Calculated properties

Zn2MgF6 [P-31m, No. 162], (10-10) slab, film thickness 8.8 Å
functional: r²SCAN+D4
ionisation energy: 8.10 eV

RbCuTe3 [C2/c], (001) surface, 3.8 Å film
functional: r²SCAN+SOC
ionisation energy: 4.99 eV

ZnMoF6 [R-3], (11-20) surface, 13.0 Å film
functional: HSE12s
ionisation energy: 7.87 eV

Ga4SeS3 [C2/m, No. 12], 2D form, layer count 2
functional: PBEsol+D3(BJ)
ionisation energy: 5.80 eV

MgCN2 [R-3m], (10-10) surface, 4.7 Å film
functional: DFT (LDA)
ionisation energy: 4.14 eV

TiMgN2 [R-3m, No. 166], (11-20) slab, film thickness 10.5 Å
functional: hybrid DFT (HSE06)
ionisation energy: 4.57 eV

Al2GaAs3 [Pmn21, No. 31], (100) slab, film thickness 8.0 Å
functional: DFT-PBEsol
ionisation energy: 5.27 eV

copper(II) tantalate [P-1, No. 2], (100) slab, film thickness 14.6 Å
functional: r²SCAN+rVV10
remark: not the ground state
ionisation energy: 6.26 eV

Bi2Se2Te [R3m, No. 160], 2D form, layer count 3
functional: HISS
remark: doubtful
ionisation energy: 4.94 eV

Ag2SiTe3 [Cc, No. 9], (010) slab, film thickness 13.3 Å
functional: r²SCAN+D3(BJ)-ATM
ionisation energy: 5.45 eV

aluminum sulfide [C2/m, No. 12], (100) slab, film thickness 22.3 Å
functional: TM
ionisation energy: 6.23 eV

KCdAs [P4/nmm], (100) surface, 6.8 Å film
functional: DFT (r2SCAN)
ionisation energy: 3.56 eV

Ge3C2 [Imm2], (110) surface, 8.1 Å film
functional: DFT (r2SCAN)
ionisation energy: 4.79 eV

BiSrCs [P4/nmm, No. 129], (100) slab, film thickness 11.4 Å
functional: hybrid DFT (HSE06)
ionisation energy: 3.10 eV

Zr3S5Te, 2D form
functional: TASK
ionisation energy: 6.37 eV

GaIn3As4 [P3m1, No. 156], (11-20) slab, film thickness 4.2 Å
functional: HISS+SOC
ionisation energy: 5.99 eV

ZnCdMg2Te4 [R3m, No. 160], (11-20) slab, film thickness 6.7 Å
functional: DFT (r2SCAN)
ionisation energy: 5.71 eV

scheelite-type potassium pertechnetate [I41/a, No. 88], (001) slab, film thickness 6.3 Å
functional: hybrid DFT (HSE06)
ionisation energy: 8.69 eV

americium(II) iodide [P21/c, No. 14], (001) slab, film thickness 15.2 Å
functional: hybrid DFT (HSE06)
ionisation energy: 4.60 eV

Tl5BiSe4 [C2/m], (100) surface, 8.4 Å film
functional: hybrid DFT (HSE06)
ionisation energy: 4.51 eV

HgSnSe [P3m1], (11-20) surface, 8.3 Å film
functional: DFT (LDA)
ionisation energy: 5.04 eV

GaAl3AsSb3 [P3m1], (11-20) surface, 6.4 Å film
functional: r²SCAN-L
ionisation energy: 5.20 eV

Y3Sc2InN6 [C2/m], (100) surface, 10.0 Å film
functional: HSE12
ionisation energy: 3.74 eV

TiLu2MgO6 [P21/c, No. 14], (010) slab, film thickness 8.3 Å
functional: SOGGA
ionisation energy: 5.90 eV

Al2GaN3 [C2/m, No. 12], (100) slab, film thickness 18.5 Å
functional: HSEsol
ionisation energy: 5.33 eV

NaMnCl3 [R-3], (0001) surface, 12.3 Å film
functional: DFT (LDA)
ionisation energy: 6.57 eV

SnMn2S6 [C2/m, No. 12], 2D form, layer count 2
functional: rVV10
ionisation energy: 6.25 eV

ScSe2, 2D form
functional: HISS
ionisation energy: 7.08 eV

HgCdMgTe3 [Cm, No. 8], (010) slab, film thickness 9.2 Å
functional: HSEsol
ionisation energy: 5.87 eV

InP, (110) film, about 10 Å thick, with Sb for the outermost P
functional: DFT-PBEsol
ionisation energy: 4.28 eV

IrAgCs2Cl6 [Fm-3m, No. 225], (110) slab, film thickness 14.2 Å
functional: DFT (r2SCAN)
ionisation energy: 5.68 eV

PbN3Br [Pnma, No. 62], (010) slab, film thickness 6.3 Å
functional: DFT (r2SCAN)
ionisation energy: 6.08 eV